Q: What does r²SCAN give for an O atom (bonded to 2 In and 1 Ga; 3.02 Å from the defect) at an O vacancy (charge 0; the missing O was bonded to 2 In and 1 Zn; nearest metals Zn at 1.7 Å, In at 1.8 Å, In at 2.3 Å, Ga at 3.2 Å and Ga at 3.2 Å) in a-InGaZnO4 cooled at a rate of 270 × 10¹² K/s (remark: such values missed their lab check; a learned potential made the glass)?
A: The oxygen-17 quadrupolar coupling C_Q is 5.02 MHz and the asymmetry parameter of the nuclear quadrupole interaction is 0.35.